First-principles data

1. In-Ga-Zn oxide (amorphous, 4:2:3 metal atomic ratio), Zn atom (bonded to 4 O; 3.05 Å from the defect) at interstitial H (charge -1; as H on metal; nearest metals In at 1.8 Å, Zn at 2.3 Å, In at 2.8 Å, Zn at 3.0 Å and Zn at 3.1 Å): LAK on r2SCAN geometries (remark: such values missed their lab check; a learned potential made the glass; usually not the lowest form at this charge) nuclear quadrupole coupling constant C_Q of ⁶⁷Zn 30.2 MHz
2. monoclinic (P21/c) ZrO2 with Gd on 12.5% of the cation sites, Si on 6.25% of the cation sites and compensating vacancies on 3.12% of the O sites, stress-free, one quasi-random Zr26Gd4Si2O62 cell: r2SCAN+rVV10 tr(ε^S)/3 (static, relative) 19.5, lowest eigenvalue of the clamped static dielectric tensor 17.2, median principal value of the static relative permittivity tensor, constant strain 19.4, maximum principal value of the clamped static dielectric tensor (constant strain) 21.9
3. rutile SnO2 (space group P42/mnm), Ti on Sn's site, charge +1, spin 1/2, about C2v symmetry, nucleus: Ti with 6 O at 1.85 to 2.21 Å, part of the defect, 2.21 Å from the atom with the most spin: PBEsol on HSE06 geometries site spin magnetisation (Voronoi-cell integration) -0.017 electrons
4. clean α-Al2O3(0001), O atom (bonded to C, and to Al of the surface; one of 2 alike) of intact adsorbed CoCp(CO)2, adsorbate coverage of 0.73 per nm²: r2SCAN ΔSCF on r2SCAN+rVV10 geometries (remark: its lab check passed, but had no case like this) initial-state part of BE(O 1s) − BE(substrate O 1s) 4.49 eV